Formula & Case & Theory & Remark & Result \\
\hline
the reaction SiHF2* → SiF2* + H* on Mo(111) & - & rev-vdW-DF2 & this method missed its lab check & activation barrier from the adsorbed reactant 0.28 eV \\
the reaction AlCl3F* → AlCl3* + F* on Al-terminated Al3Ta(110) & - & optB88-vdW//rev-vdW-DF2 & the same calculation in rev-vdW-DF2 missed its lab check & activation barrier from the adsorbed reactant 0.34 eV \\
PtF$_{5}$* ⟶ PtF$_{4}$* + F* at the Si-terminated (011) facet of PtSi (lattice constants b < a < c) & - & r2SCAN+rVV10//rev-vdW-DF2 & the same calculation in rev-vdW-DF2 missed its lab check; the path may rise further; only an estimate, as no saddle converged; further bonds break past the saddle & activation barrier from the adsorbed reactant 0.05 eV \\
the reaction RhH(PF3)4* → RhH(PF3)3* + PF3* on Si-terminated MnP-type RhSi(011) (axes b < a < c) precovered with 5.1 I per nm² & 1.58 nm² cell & optB88-vdW//rev-vdW-DF2 & the same calculation in rev-vdW-DF2 missed its lab check on clean surfaces' barriers; the layer rearranges into a higher form than its reference, and a lower one may exist; the search may have missed a lower arrangement of the layer & activation barrier from the adsorbed reactant 0.91 eV; energy of the transition state relative to the gas-phase reactant 0.27 eV \\
CHCHCHCHCHCH* dissociation to 2 CHCHCH* on Cu(111) & - & optB88-vdW//rev-vdW-DF2 & the same calculation in rev-vdW-DF2 missed its lab check & activation barrier from the adsorbed reactant 1.64 eV \\
the reaction CCH2CH2CO* → CCHCH2CO* + H* on Ru(0001) & - & rev-vdW-DF2 & this method missed its lab check & activation barrier from the adsorbed reactant 0.48 eV \\
the reaction WO((CH3)3CN)* → WO* + (CH3)3CN* on W(110) & - & r2SCAN+rVV10//rev-vdW-DF2 & the same calculation in rev-vdW-DF2 missed its lab check; an earlier saddle may be higher & activation barrier from the adsorbed reactant 0.88 eV \\
CCHCHC(C)CC(ads) → CCHCHC(C)C(ads) + C(ads) on Ir(211) & - & rev-vdW-DF2 & this method missed its lab check & activation barrier from the adsorbed reactant 1.80 eV \\